Relaxed structures from a DFT study of an ordered monolayer of the amine C10H6F17N (R-NH2 → RNH2*, R = 1H,1H,2H,2H-perfluorodecyl) on bare Ta(110)

They can include metastable forms, forms that only their symmetry keeps from distorting, and reference structures, such as a clean host or a free molecule. Many lattices were held, and may come from another functional. Learned potentials proposed many of the starting structures, and made any amorphous part.

A slab (20 C, 34 F, 12 H, 2 N and 28 Ta atoms), relaxed in rev-vdW-DF2 with the first 14 atoms held:
96
Lattice="-9.5081 2.6893 0 -0.9508 -5.3786 0 0 0 42" pbc="T T F"
Ta -2.852 -4.034 1
Ta -9.508 -1.345 1
Ta -6.656 -1.345 1
Ta -3.803 -1.345 1
Ta -0.951 -1.345 1
Ta -7.606 1.345 1
Ta -4.754 1.345 1
Ta -7.606 -2.689 3.329
Ta -4.754 -2.689 3.329
Ta -1.902 -2.689 3.329
Ta -8.557 0 3.329
Ta -5.705 0 3.329
Ta -2.852 0 3.329
Ta 0 0 3.329
Ta -9.515 -1.351 5.647
Ta -3.803 -1.345 5.646
Ta -7.598 1.356 5.648
Ta -2.853 -4.026 5.661
Ta -0.952 -1.355 5.669
Ta -6.651 -1.332 5.678
Ta -4.756 1.334 5.658
Ta -4.784 -2.681 7.839
Ta -8.555 0.007 7.845
Ta -2.835 -0.015 7.845
Ta -7.604 -2.663 7.891
Ta -0.01 -0.026 7.881
Ta -1.889 -2.718 8.136
Ta -5.69 0.049 8.142
H -3.125 -3.092 10.483
N -2.134 -2.812 10.455
N -5.73 0.068 10.49
H -9.077 -0.092 10.564
H -5.913 -0.917 10.733
H -6.606 0.588 10.652
H -1.288 -4.698 10.787
H -2.094 -1.852 10.819
H -5.375 -3.744 10.882
H -3.734 0.02 11.126
C -1.345 -3.731 11.32
C -4.633 0.636 11.302
C -9.435 -0.525 11.524
H -8.756 -1.358 11.766
H -1.854 -3.897 12.281
F -8.197 1.371 12.25
F -0.878 -1.301 12.619
C -9.283 0.555 12.575
C -4.97 0.729 12.798
F -4.405 -2.816 13.018
H -5.866 1.351 12.95
H -5.175 -0.267 13.225
C -4.785 -4.032 13.588
F -2.719 0.534 13.552
F -7.86 -0.728 13.937
C -9.024 0.002 14.01
F -10.051 -0.848 14.324
F -7.911 1.946 14.815
C -5.159 -3.761 15.079
F -6.141 -2.803 15.073
C -8.895 1.057 15.159
F -0.573 -0.969 15.256
F -3.415 -2.188 15.466
F -4.734 0.456 15.578
C -4.007 -3.284 16.032
F -3.084 -4.284 16.13
F -7.385 -0.264 16.438
C -8.537 0.454 16.563
F -9.55 -0.387 16.933
F -8.224 -3.062 17.361
F -5.349 -1.86 17.406
C -4.49 -2.917 17.485
C -8.332 1.521 17.7
F -9.456 2.287 17.783
F -2.613 -1.515 17.924
F -5.156 -3.998 17.989
C -3.338 -2.529 18.484
F -2.526 -3.611 18.664
F -6.978 0.052 19.002
C -8.042 0.898 19.11
F -9.135 0.181 19.503
F -4.543 -0.891 19.74
F -7.471 -2.835 19.931
C -3.851 -2.057 19.894
C -7.71 1.944 20.227
F -9.637 -2.483 20.271
F -4.688 -3.012 20.393
F -1.815 -0.928 20.425
C -2.725 -1.802 20.949
F -2.104 -2.98 21.242
F -6.687 0.333 21.697
C -7.584 1.343 21.668
F -3.675 0.074 22.123
F -8.775 0.885 22.107
C -3.223 -1.185 22.301
F -8.115 -3.055 22.498
F -4.206 -1.935 22.846
F -2.177 -1.148 23.157

A slab (20 C, 34 F, 12 H, 2 N and 28 Ta atoms), relaxed in rev-vdW-DF2 with the first 14 atoms held:
96
Lattice="-9.5081 2.6893 0 -0.9508 -5.3786 0 0 0 42" pbc="T T F"
Ta -2.852 -4.034 1
Ta -9.508 -1.345 1
Ta -6.656 -1.345 1
Ta -3.803 -1.345 1
Ta -0.951 -1.345 1
Ta -7.606 1.345 1
Ta -4.754 1.345 1
Ta -7.606 -2.689 3.329
Ta -4.754 -2.689 3.329
Ta -1.902 -2.689 3.329
Ta -8.557 0 3.329
Ta -5.705 0 3.329
Ta -2.852 0 3.329
Ta 0 0 3.329
Ta -2.851 -4.036 5.65
Ta -6.647 -1.34 5.645
Ta -7.615 1.339 5.646
Ta -5.696 -4.028 5.674
Ta -3.798 -1.361 5.666
Ta -9.514 -1.348 5.663
Ta -0.957 -1.334 5.658
Ta -7.609 -2.686 7.838
Ta -1.887 -2.695 7.864
Ta -8.565 -0.021 7.884
Ta -5.708 0.021 7.867
Ta -2.867 -0.004 7.859
Ta -4.743 -2.682 8.139
Ta -9.508 2.675 8.098
N -9.351 2.556 10.42
H -5.997 -3.071 10.484
N -5.063 -2.631 10.48
H -5.538 -0.598 10.502
H -9.301 -2.63 10.577
H -9.507 1.558 10.626
H -4.426 -3.294 10.939
H -2.688 -4.88 11.015
H -1.452 -3.606 10.97
C -5.09 -1.336 11.194
C -1.639 -4.653 11.268
H -4.049 -1.022 11.369
F -6.86 0.768 11.955
H -6.882 -1.838 12.336
C -5.905 -1.35 12.5
C -1.365 -4.881 12.757
C -6.169 0.069 12.948
H -9.801 -2.077 12.981
H -0.701 -0.526 13.047
F -4.982 0.755 13.13
F -3.428 -3.763 13.216
H -5.386 -1.898 13.304
C -2.115 -3.906 13.638
F -1.556 -2.639 13.564
F -8.296 -0.188 13.962
C -7.036 0.293 14.224
F -7.129 1.646 14.418
C -2.135 -4.366 15.128
F -2.061 -0.038 15.208
F -0.876 -4.815 15.433
F -6.855 -1.696 15.49
C -6.531 -0.369 15.547
F -5.172 -0.262 15.615
F -3.648 -2.638 15.752
C -2.539 -3.305 16.195
F -1.511 -2.421 16.326
F -8.404 0.724 16.576
C -7.146 0.274 16.848
F -6.361 1.334 17.192
F -4.113 -4.455 17.56
C -2.856 -3.927 17.606
F -1.963 -4.931 17.857
F -8.335 -1.51 17.885
F -6.117 -1.49 18.081
C -7.239 -0.715 18.064
F -3.485 -1.779 18.407
C -2.774 -2.884 18.778
F -1.47 -2.529 18.955
F -8.266 1.03 19.33
C -7.359 0.014 19.448
F -6.138 0.54 19.758
F -4.659 -3.684 20.007
C -3.328 -3.418 20.145
F -2.668 -4.578 20.44
F -9.114 -1.244 20.477
F -7.055 -2.062 20.586
C -7.8 -0.918 20.626
F -3.777 -1.252 21.046
C -3.166 -2.436 21.354
F -1.842 -2.206 21.585
C -7.629 -0.287 22.05
F -8.245 0.916 22.112
F -6.326 -0.13 22.363
F -5.13 -3.085 22.593
C -3.791 -2.945 22.698
F -8.195 -1.116 22.954
F -3.253 -4.131 23.06
F -3.525 -2.034 23.658

A slab (20 C, 34 F, 12 H, 2 N and 28 Ta atoms), relaxed in rev-vdW-DF2 with the first 14 atoms held:
96
Lattice="-9.5081 2.6893 0 -0.9508 -5.3786 0 0 0 42" pbc="T T F"
Ta -2.852 -4.034 1
Ta -9.508 -1.345 1
Ta -6.656 -1.345 1
Ta -3.803 -1.345 1
Ta -0.951 -1.345 1
Ta -7.606 1.345 1
Ta -4.754 1.345 1
Ta -7.606 -2.689 3.329
Ta -4.754 -2.689 3.329
Ta -1.902 -2.689 3.329
Ta -8.557 0 3.329
Ta -5.705 0 3.329
Ta -2.852 0 3.329
Ta 0 0 3.329
Ta -9.504 -1.342 5.648
Ta -3.796 -1.342 5.647
Ta -2.848 -4.03 5.666
Ta -6.659 -1.355 5.675
Ta -0.946 -1.356 5.656
Ta -4.761 1.338 5.651
Ta -7.608 1.353 5.659
Ta -0.003 0.002 7.845
Ta -4.753 -2.689 7.853
Ta -8.529 -0.002 7.864
Ta -5.71 -0.023 7.887
Ta -2.85 0.013 7.872
Ta -7.604 -2.729 8.135
Ta -1.901 -2.672 8.107
N -1.916 -2.687 10.432
N -7.592 -2.64 10.478
H -1.109 -3.289 10.648
H -7.511 -1.622 10.628
H -2.765 -3.227 10.655
H -8.545 -2.926 10.744
H -5.593 -3.128 10.846
H -0.977 -0.871 10.856
H -2.746 -0.825 10.885
H -5.787 0.926 11.083
C -1.869 -1.423 11.196
C -6.582 -3.375 11.267
C -1.888 -1.567 12.717
F -9.003 1.013 12.727
C -6.641 -3.041 12.764
H -6.35 -1.99 12.941
F -4.448 -3.969 13.004
H -2.76 -2.146 13.062
F -10.113 -0.883 13.051
H -7.66 -3.175 13.162
H -1.978 -0.56 13.155
C -0.645 -2.205 13.301
F -5.227 0.137 13.547
C -5.722 -3.934 13.568
C -0.565 -1.976 14.838
F -0.422 -0.622 15.017
F -7.751 0.215 15.011
C -5.555 -3.477 15.059
F -4.619 -2.475 15.078
F -1.759 -2.385 15.37
F -6.747 -2.956 15.479
F -3.14 0.086 15.503
F -9.187 -1.339 15.626
C -8.944 0.003 15.64
C -4.167 0.79 16.07
F -5.225 -0.046 16.27
C -8.83 0.534 17.142
F -7.771 1.387 17.201
F -3.379 -3.537 17.317
C -4.639 -4.039 17.465
F -0.451 -1.465 17.476
F -5.478 -3.029 17.838
F -7.561 -1.345 17.842
F -9.772 -1.38 18.163
F -2.941 -0.808 18.155
C -8.649 -0.602 18.2
C -3.659 0.26 18.608
F -4.935 -0.143 18.87
C -8.46 -0.098 19.675
F -7.376 0.729 19.725
F -2.652 -4.364 19.761
F -9.574 0.606 20.035
C -3.032 0.774 19.953
F -4.607 -3.438 20.291
F -7.071 -1.877 20.456
F -9.271 -2.13 20.638
C -8.245 -1.237 20.727
F -2.721 -1.446 20.784
C -3.179 -0.215 21.158
F -4.496 -0.311 21.497
C -8.188 -0.755 22.217
F -1.061 0.104 22.259
F -7.22 0.169 22.396
C -2.394 0.197 22.449
F -9.372 -0.231 22.601
F -3.649 -3.917 22.817
F -7.918 -1.829 22.993
F -2.746 -0.647 23.444

A slab (10 C, 17 F, 6 H, 1 N and 16 Ta atoms), relaxed in rev-vdW-DF2 with the first 8 atoms held:
50
Lattice="-5.7048 0 0 -0.9508 -5.3786 0 0 0 42" pbc="T T F"
Ta -5.705 -4.034 1
Ta -2.852 -4.034 1
Ta -3.803 -1.345 1
Ta -0.951 -1.345 1
Ta -4.754 -2.689 3.329
Ta -1.902 -2.689 3.329
Ta -2.852 0 3.329
Ta 0 0 3.329
Ta -5.707 -4.027 5.664
Ta -2.852 -4.036 5.658
Ta -3.803 -1.356 5.672
Ta -0.95 -1.341 5.66
Ta -6.627 -5.364 7.88
Ta -1.898 -2.688 7.866
Ta -2.864 -0.011 7.873
Ta -4.767 -2.707 8.129
N -4.613 -2.686 10.445
H -3.876 -3.393 10.584
H -4.19 -1.767 10.643
H -6.271 -3.857 10.982
H -0.775 -2.111 11.184
C -5.768 -2.94 11.334
F -3.84 -4.803 12.345
C -5.396 -3.029 12.82
H -4.674 -2.242 13.085
F -5.812 -5.339 13.207
C -4.822 -4.368 13.226
H -0.585 -2.869 13.443
F -2.095 -1.02 14.401
F -3.056 -3.556 14.568
C -4.191 -4.328 14.652
C -2.841 -0.309 15.305
F -5.085 -3.707 15.479
F -3.98 -1.005 15.576
F -1.666 -5.2 16.219
C -1.979 -0.139 16.616
F -1.364 -2.417 16.809
F -3.439 -4.493 17.362
C -1.913 -1.4 17.539
F -3.176 -1.746 17.91
F -5.649 -0.488 18.594
F -5.468 -3.176 18.787
C -1.083 -1.189 18.863
C -0.675 -2.524 19.564
F -1.79 -3.301 19.699
F -1.855 -0.47 19.729
F -4.679 -1.534 20.945
C -5.744 -2.366 20.985
F -5.328 -3.586 21.398
F -0.939 -1.893 21.871

A slab (10 C, 17 F, 6 H, 1 N and 16 Ta atoms), relaxed in rev-vdW-DF2 with the first 8 atoms held:
50
Lattice="5.7048 0 0 -1.9016 5.3786 0 0 0 42" pbc="T T F"
Ta 0.951 1.345 1
Ta 3.803 1.345 1
Ta 0 4.034 1
Ta 2.852 4.034 1
Ta 0 0 3.329
Ta 2.852 0 3.329
Ta -0.951 2.689 3.329
Ta 1.902 2.689 3.329
Ta 2.843 4.045 5.649
Ta 0.961 1.339 5.652
Ta 3.806 1.35 5.677
Ta -0.003 4.03 5.662
Ta 5.693 0.004 7.883
Ta -0.936 2.708 7.857
Ta 1.908 2.695 7.881
Ta 0.939 5.358 8.128
N 2.783 0.076 10.468
H 1.778 0.237 10.636
H 3.487 2.036 10.621
H 1.088 4.501 10.794
H 4.664 0.792 11.043
C 3.608 1.085 11.167
F 4.141 3.481 12.486
C 3.241 1.27 12.642
H 2.185 1.578 12.742
H 3.375 0.341 13.22
C 4.111 2.338 13.27
F -0.281 1.893 13.364
F 2.532 3.567 14.544
C 3.643 2.771 14.694
F -0.388 4.477 14.748
F 3.277 1.648 15.384
C -1 3.544 15.544
F -0.063 2.654 15.975
F 5.468 0.083 16.357
C 4.097 4.282 16.788
F 3.102 3.518 17.321
F 0.656 4.826 17.35
C -0.556 4.56 17.92
F 1.396 1.53 18.229
F -0.459 3.433 18.679
C 0.984 0.389 18.851
F 5.336 0.438 19.025
F 1.04 5.239 20.123
C 1.656 0.303 20.264
F 2.556 2.527 20.451
C 1.713 1.654 21.045
F -0.944 4.794 21.024
F 0.48 2.205 21.118
F 2.157 1.413 22.297

A slab (10 C, 17 F, 6 H, 1 N and 16 Ta atoms), relaxed in rev-vdW-DF2 with the first 8 atoms held:
50
Lattice="-5.7048 0 0 -0.9508 -5.3786 0 0 0 42" pbc="T T F"
Ta -5.705 -4.034 1
Ta -2.852 -4.034 1
Ta -3.803 -1.345 1
Ta -0.951 -1.345 1
Ta -4.754 -2.689 3.329
Ta -1.902 -2.689 3.329
Ta -2.852 0 3.329
Ta 0 0 3.329
Ta -5.701 -4.044 5.671
Ta -2.853 -4.034 5.658
Ta -3.804 -1.349 5.661
Ta -0.952 -1.335 5.667
Ta -4.769 -2.705 7.885
Ta -1.888 -2.674 7.855
Ta -2.87 -0.003 7.872
Ta -5.693 -0.004 8.123
N -1.184 -5.367 10.457
H -1.871 -3.39 10.506
H -1.099 -0.545 10.525
H -5.18 -0.564 10.848
C -1.324 -4.08 11.176
H -6.022 -3.661 11.327
F -3.266 -2.166 12.144
H -3.04 -4.768 12.315
C -2.099 -4.218 12.493
C -2.471 -2.859 13.047
F -1.339 -2.083 13.243
H -1.525 -4.769 13.255
F -4.384 -3.677 14.176
F -4.406 -0.89 14.166
C -3.24 -2.948 14.401
C -3.667 -1.606 15.072
F -2.441 -3.633 15.274
F -2.542 -0.896 15.374
F -5.809 -2.095 15.958
F -5.875 -4.829 16.428
C -4.55 -1.778 16.371
F -4.052 -2.784 17.147
C -4.615 -0.492 17.251
F -3.375 -0.28 17.778
F -1.85 -4.931 18.191
C -5.684 -0.525 18.436
F -0.616 -1.736 18.463
F -5.411 -4.433 19.853
C -5.08 -0.272 19.853
F -4.171 -1.254 20.127
F -2.289 -4.67 20.849
C -0.414 -0.262 21.025
F -1.043 -1.453 21.127
F -5.452 -0.022 22.175

A slab (10 C, 17 F, 6 H, 1 N and 20 Ta atoms), relaxed in rev-vdW-DF2 with the first 10 atoms held:
54
Lattice="-6.6556 2.6893 0 -0.9508 -5.3786 0 0 0 42" pbc="T T F"
Ta -2.852 -4.034 1
Ta -6.656 -1.345 1
Ta -3.803 -1.345 1
Ta -0.951 -1.345 1
Ta -4.754 1.345 1
Ta -4.754 -2.689 3.329
Ta -1.902 -2.689 3.329
Ta -5.705 0 3.329
Ta -2.852 0 3.329
Ta 0 0 3.329
Ta -0.949 -1.344 5.646
Ta -2.857 -4.038 5.653
Ta -3.804 -1.35 5.661
Ta -6.649 -1.342 5.654
Ta -4.751 1.349 5.664
Ta -7.594 -2.685 7.873
Ta -1.913 -2.687 7.87
Ta -5.684 0.01 7.888
Ta -2.88 -0.015 7.885
Ta -4.744 -2.687 8.144
N -4.895 -2.735 10.475
H -5.885 -3.003 10.572
H -2.924 0.819 10.746
H -2.188 -2.654 10.804
H -4.832 -1.764 10.809
C -4.07 -3.638 11.326
F -1.388 -4.921 11.723
C -2.755 -2.962 11.707
F -6.456 -0.115 12.201
H -3.676 1.469 12.236
H -2.951 -2.057 12.307
C -1.885 -3.9 12.517
C -0.667 -3.191 13.197
F -2.627 -4.512 13.512
F -6.126 -2.521 13.655
F -1.12 -2.064 13.828
F -4.397 -0.394 13.853
C -6.544 -1.358 14.256
C -5.274 -0.667 14.871
F -3.831 -2.519 15.257
F -7.398 -1.666 15.268
F -5.647 0.508 15.453
C -4.505 -1.541 15.934
F -2.762 0.096 15.966
F -1.642 -2.227 16.764
F -5.391 -2.132 16.784
C -3.485 -0.711 16.797
C -2.483 -1.584 17.622
F -4.195 0.067 17.666
F -0.859 0.15 17.972
F -3.185 -2.511 18.338
C -1.581 -0.789 18.625
F -0.728 -1.662 19.208
F -2.315 -0.194 19.586

A slab (10 C, 17 F, 6 H, 1 N and 20 Ta atoms), relaxed in rev-vdW-DF2 with the first 10 atoms held:
54
Lattice="-6.6556 2.6893 0 -0.9508 -5.3786 0 0 0 42" pbc="T T F"
Ta -2.852 -4.034 1
Ta -6.656 -1.345 1
Ta -3.803 -1.345 1
Ta -0.951 -1.345 1
Ta -4.754 1.345 1
Ta -4.754 -2.689 3.329
Ta -1.902 -2.689 3.329
Ta -5.705 0 3.329
Ta -2.852 0 3.329
Ta 0 0 3.329
Ta -3.802 -1.341 5.65
Ta -2.85 -4.032 5.654
Ta -6.659 -1.351 5.67
Ta -0.949 -1.339 5.655
Ta -4.76 1.343 5.654
Ta -4.767 -2.686 7.878
Ta -1.875 -2.666 7.871
Ta -5.721 -0.01 7.889
Ta -2.845 0.011 7.886
Ta -0.018 -0.03 8.138
N -7.494 -2.542 10.457
H -6.54 -2.154 10.519
H -1.472 -4.459 10.7
H -2.02 -1.558 10.799
H -6.162 0.846 10.983
C -6.673 1.715 11.431
C -1.457 -1.371 11.737
F -2.328 0.839 11.788
F -4.103 -1.753 12.166
H -1.456 -2.307 12.323
H -6.154 1.974 12.365
C -2.2 -0.327 12.535
F -4.489 0.338 12.759
C -3.667 -0.727 12.971
F -1.491 0.039 13.668
F -5.463 -2.867 14.155
F -6.203 -0.783 14.328
C -3.837 -1.164 14.466
F -2.944 -2.171 14.719
C -5.286 -1.682 14.807
F -3.557 -0.099 15.269
F -6.303 1.805 15.906
F -1.269 -4.166 16.205
C -5.579 -1.913 16.333
C -7.039 -2.43 16.622
F -4.677 -2.824 16.801
F -5.412 -0.737 17.001
F -1.554 -1.573 17.674
C -7.342 -2.741 18.127
F -2.081 0.508 18.145
C -1.214 -0.492 18.413
F -5.576 1.629 18.549
F -7.1 -1.631 18.883
F -1.312 -0.814 19.721

A slab (10 C, 17 F, 6 H, 1 N and 20 Ta atoms), relaxed in rev-vdW-DF2 with the first 10 atoms held:
54
Lattice="-6.6556 2.6893 0 -0.9508 -5.3786 0 0 0 42" pbc="T T F"
Ta -2.852 -4.034 1
Ta -6.656 -1.345 1
Ta -3.803 -1.345 1
Ta -0.951 -1.345 1
Ta -4.754 1.345 1
Ta -4.754 -2.689 3.329
Ta -1.902 -2.689 3.329
Ta -5.705 0 3.329
Ta -2.852 0 3.329
Ta 0 0 3.329
Ta -0.952 -1.346 5.646
Ta -2.858 -4.037 5.656
Ta -3.804 -1.35 5.666
Ta -6.65 -1.342 5.653
Ta -4.751 1.349 5.663
Ta -7.591 -2.69 7.868
Ta -1.911 -2.692 7.876
Ta -5.674 0.014 7.888
Ta -2.871 -0.011 7.892
Ta -4.764 -2.697 8.153
N -4.615 -2.678 10.487
H -3.615 -2.441 10.576
H -4.702 -3.65 10.815
H -7.353 -2.541 10.785
H -5.516 -0.806 10.82
C -5.394 -1.761 11.366
C -6.762 -2.354 11.704
F -1.329 -3.007 11.823
H -5.7 2.064 12.232
H -4.832 -1.568 12.294
F -2.135 0.364 12.324
C -0.894 -4.086 12.575
C -2.137 -4.722 13.282
F -6.754 -0.873 13.585
F -2.981 -2.575 13.836
F -0.793 -0.512 13.869
F -4.224 1.541 14.023
C -2.807 -3.819 14.371
F -3.299 -0.296 14.85
C -3.262 1.062 14.878
F -1.972 -3.729 15.445
F -5.641 0.274 16.102
F -6.731 -2.891 16.201
C -4.557 -3.852 16.335
F -4.194 -2.545 16.482
C -5.13 1.393 16.694
F -2.885 0.757 17.201
F -1.092 -1.707 17.853
C -5.398 1.298 18.234
F -1.385 -5.101 18.554
C -0.212 -1.05 18.647
F -5.129 0.028 18.648
F -5.525 -3.211 18.891
F -0.412 -1.432 19.926
